Within r²SCAN, the (11-21) surface of YPdIn in P-62m is found to have a surface energy σ of 1.14 J m⁻².
The (102) facet of tetragonal Pd<sub>2</sub>CuBe in P4/mmm, No. 123 was studied in r²SCAN, where its surface energy σ equals 1.69 J m⁻².
Within r²SCAN, the (131) facet of monoclinic Sc<sub>6</sub>N<sub>5</sub> in C2/m, No. 12 is found to have a surface energy σ of 1.37 J m⁻².
Within PBEsol, the (310) surface of Sr3Ni4In4 in I-43m (no spin) is found to have a surface energy σ of 1.00 J m⁻².
The (011) facet of monoclinic ordered NiGe<sub>0.25</sub>Si<sub>0.75</sub> in P2<sub>1</sub>/m, No. 11 (spin polarization neglected) was studied in r²SCAN, where its surface energy σ equals 1.80 J m⁻².
Within r²SCAN, the (110) facet of tetragonal AgHg<sub>2</sub>AlTe<sub>4</sub> in I-42m, No. 121 is found to have a surface energy σ of 0.24 J m⁻².
The (102) facet of tetragonal bismuth cuprate in P4/ncc, No. 130 was studied in r²SCAN, where its surface energy σ equals 0.63 J m⁻².
The (001) facet of tetragonal Li<sub>2</sub>CoIn<sub>8</sub> in P4/mmm, No. 123 was studied in r²SCAN, where its surface energy σ equals 0.47 J m⁻².
Within r²SCAN, the (102) surface of MgHgSi2P4 in I-4 is found to have a surface energy σ of 0.83 J m⁻².
Within r²SCAN, the (201) facet of orthorhombic Ca<sub>3</sub>Ga<sub>4</sub>O<sub>9</sub> in Cmm2, No. 35 is found to have a surface energy σ of 1.37 J m⁻².
The (001) facet of orthorhombic MgCr<sub>2</sub>Nb<sub>2</sub>S<sub>8</sub> in Imm2, No. 44 was studied in r²SCAN (remark: may be polar), where its surface energy σ equals 0.41 J m⁻².
Within r²SCAN, the (111) facet of chalcopyrite copper thiogallate in I-42d, No. 122 (remark: may be polar) is found to have a surface energy σ of 0.74 J m⁻².
The (310) facet of tetragonal Y<sub>5</sub>InSe<sub>4</sub> in I4/m, No. 87 was studied in r2SCAN+rVV10, where its surface energy σ equals 0.77 J m⁻².
Within r²SCAN, the (011) surface of Ti3ZnO in Cmcm is found to have a surface energy σ of 2.08 J m⁻².
Within r²SCAN, the (010) facet of monoclinic RbNaCd<sub>3</sub>O<sub>4</sub> in Cm, No. 8 is found to have a surface energy σ of 0.75 J m⁻².
Within r²SCAN, the (221) facet of orthorhombic HfTi<sub>2</sub>Sn in Cmcm, No. 63 is found to have a surface energy σ of 1.67 J m⁻².